Computed values

Bi2O2Se in #139, uniaxial strain ∥ [001]: +3%; DFT-PBEsol; E(ε) − E(0) 5.001 meV per atom; axial stress under uniaxial loading (tensile positive) 3.080 GPa
ordered W0.5Mo0.5S2 in #164, (0001) plane strained biaxially by -2%; DFT (LDA); E(ε) − E(0) 14.20 meV per atom; average in-plane stress (σxx + σyy)/2 (tensile > 0) -6.905 GPa
Zn3SO2 in #36, (001)-plane biaxial strain: +1.5%, cell clamped out of plane; PET-OMat-S (machine-learned potential); E(ε) − E(0) 4.817 meV per atom; average in-plane stress (σxx + σyy)/2 (tensile > 0) 3.390 GPa
C, freestanding sheet, biaxially strained in plane by +2.4%; SevenNet-0 (machine-learned potential); E(ε) − E(0) 35.21 meV per atom; mean in-plane stress (σxx + σyy)/2 (negative in compression) 8.539 N/m
LaAgSb2 in #129, (100)-plane biaxial strain: +2.4%, cell clamped out of plane; DFT-PBEsol; E(ε) − E(0) 13.56 meV per atom; average in-plane stress (σxx + σyy)/2 (tensile > 0) 3.379 GPa
Mn2Fe2PdNi3 in #47, uniaxial strain ∥ [010]: -1.5%; MACE-MPA-0 (machine-learned potential); E(ε) − E(0) 1.000 meV per atom; axial stress under uniaxial loading (tensile positive) -1.739 GPa
W2MoSi6 in C222, -1% biaxial strain in the (001) plane; DFT-r2SCAN; E(ε) − E(0) 3.843 meV per atom; average in-plane stress (σxx + σyy)/2 (tensile > 0) -4.724 GPa
Pt3NiSi4 in #6, (001) plane strained biaxially by +1%; PET-MAD-S 1.6 (machine-learned potential); E(ε) − E(0) 2.191 meV per atom; average in-plane stress (σxx + σyy)/2 (tensile > 0) 2.399 GPa